Computed values

A Ta atom occupying a Zr lattice site next to a N atom occupying an O lattice site (Ta_Zr–N_O) in monoclinic zirconium(IV) oxide (charge +1, spin 1/2, on the O site with 3 Zr at a mean 2.09 Å, about C1 symmetry, nucleus: Zr with 6 O at 2.03 to 2.26 Å and 1 N at 2.25 Å, 2.25 Å from the atom with the most spin) was studied in HSE06 (remark: hardly checked against measurements for such a metal; this charge is never the stable one; the isotropic part is numerically unsure by about 3 MHz; the isotropic part lacks core polarization), where its A(⁹¹Zr) principal value (smallest in magnitude) equals 7.58 MHz, its A(⁹¹Zr) principal value (middle in magnitude) equals 8.30 MHz and its zirconium-91 principal hyperfine coupling (largest in magnitude) equals 9.53 MHz.